formula & symmetry & functional & volume per atom [Å³/atom] \\
\hline
HfPd3Au2 & Cmmm & DFT (r2SCAN) & 16.4 \\